DFT results

optB88-vdW//rev-vdW-DF2 run on reaction HfCp2N* → HfCpN* + (Cp)* on Hf/N-terminated HfN(100) (remark: this method puts whole depositions too far uphill; an adsorbate's ring lies on the surface, and has nearly left its metal) finished: reaction energy with each species adsorbed separately = 0.02 eV
HSE06 run on bixbyite In2O3 [Ia-3], indium-site zinc neighboring indium-site zirconium (Zn_In–Zr_In), in its lowest form at each charge (remark: the pair may not be bound; not checked against measurements) finished: transition level ε(2+/+) measured from the VBM = 0.17 eV, linear pressure coefficient of ε(+2/+1) − E_VBM = -13 meV/GPa, d[E_C − ε(+2/+1)]/dP = 50 meV/GPa
r²SCAN-D4/SMD//B3LYP-D4 run on Al-P bond breaking by H2O in the water-solvated Al(OH)2(H2O)-PH2 cluster model of AlP, 3 further explicit waters, in pure water, an alternative to the lowest path found, hydrolysis (remark: this method missed its lab check; the metal has fewer neighbors than in many solids, so may react far more easily than its film; the metal may hold too few waters; ωB97M-V's barriers on metals are below measured ones) finished: largest free energy barrier at 25 °C measured from the reactants or any preceding minimum = 33.9 kJ/mol
HSE06 run on V_Ga near the interface of SiO2 with the (1-100) face of GaN, 4.3 Å into the GaN from interface 2, at a site bonded to 4 N (remark: one site in one model; this method missed its lab check) finished: trap energy E_T − E_v in GaN band-edge reference, vertical transition -2 → -3 = 3.12 eV, E_relax after vertical transition (-2 → -3) = 0.71 eV, trap energy E_T − E_v in GaN band-edge reference, vertical transition -3 → -2 = 1.80 eV, E_relax after vertical transition (-3 → -2) = 0.61 eV, ΔQ (-2/-3) = 1.8 amu^½ Å
HSE06 ΔSCF run on amorphous SiO2 with an amorphous HfO2 overlayer, O atom (bonded to 2 Si at 1.67 to 1.71 Å and 1 Hf at 2.44 Å; 3.2 Å from the defect's centre; 1.5 Å into the amorphous SiO2 from the interface) at interstitial H (charge +1; 0.1 Å into the amorphous SiO2 from the interface) in a stack (remark: atoms' shifts narrowly missed their lab check; one small model of the interface; includes this model's interface dipole) finished: oxygen 1s binding energy minus its average over the interior of the amorphous HfO2 lacking the defect = 2.66 eV
rev-vdW-DF2 run on pristine Mo(110) slab, band of the Pt-C stretch of CH3 bonded to two Mo and Pt (mixed with the Pt-C stretch of CH3 bonded to Pt; one mode per cell) at the reacting site after the step Pt(MeCp)Me3 → Pt(MeCp)Me2* + Me*, 1.1 nm² cell (remark: not checked against measurements; other bonds also changed, which the equation doesn't show; the product may have lower forms) finished: IR intensity per cell with the field normal to the surface = 0.9 km/mol
RPBE ΔSCF on r²SCAN+rVV10 geometries run on bare C54-TiSi2(001), C atom (bonded to O and Mo; one of 3 alike) of intact adsorbed Mo(CO)6, coverage 0.64 per nm² (remark: its lab check passed, but had no case like this; the thin slab distorts; the surface is metastable, as it has a lower form; at best metastable, as a reacted form is lower) finished: BE(C 1s) relative to the Fermi edge with single-line experimental calibration = 285.90 eV
r²SCAN + one-dimensional multiphonon theory with HSE06 coupling run on beta-Si3N4, silicon-site germanium neighboring hydrogen in an interstitial position (Ge_Si–H_i), net spin 1 μB at charge 0 and 0 μB at charge -1 (remark: it has rearranged away from the named sites; one charge is never the lowest (negative U); other routes probably dominate; such values missed their lab check badly, and real capture can be far faster) finished: direct non-radiative multiphonon capture cross-section for holes at 300 K, defect initially in charge state -1 = 1.7e-15 cm²